According to PBEsol on r2SCAN+rVV10 geometries, perovskite BaZrO3 with 4 Hf for Zr in 8 formula units (one quasi-random cell, stress-free, space group P42/mmc, pseudocubic axes a ≤ b ≤ c) (remark: not checked against measurements) has a site-averaged aa component of the Ba Born effective charge tensor of 2.75 e, a mean Born effective charge Z*_bb of Ba of 2.75 e, an average Born effective charge of Ba along the c axis of 2.75 e, a site-averaged aa component of the Zr Born effective charge tensor of 6.04 e, a mean Born effective charge Z*_bb of Zr of 6.04 e and an average Born effective charge of Zr along the c axis of 6.05 e.